DFT results

Calculations on 1.56 at.% V-substituted Si (Fd-3m, impurity density 7.7×10²⁰ cm⁻³) (neutral dopants arranged periodically, fixed undoped r2SCAN cell, without spin-orbit interaction) with TASK on r2SCAN geometries (remark: not checked against measurements; its carriers are neither clearly free nor bound; the valence band edge is ill-defined) yield an average energy of the majority-spin V d-derived valence-band level, referenced to the valence band maximum of -0.57 eV, a bottom of the majority-spin V d level in the valence band (above the valence band edge) of -1.54 eV, a top of the V d level in the VB, majority spin, relative to the VBM of -0.20 eV, a V d level filling (majority spin, valence band) of 100 % and a share on V of the majority-spin V d level in the valence band of 61 %.